DFT (r2SCAN) gives orthorhombic lanthanum cobalt gallium carbide LaCo2GaC (Cmcm) a mean Bader basin volume (La) of 19.4 Å³, a mean Bader basin volume (Co) of 13.8 Å³, a mean Bader basin volume (Ga) of 16.3 Å³ and a mean Bader basin volume (C) of 12.4 Å³. DFT (r2SCAN) predicts that tetragonal Sc2CrPd9 intermetallic (P4/mmm) has a formation energy of -0.62 eV/atom.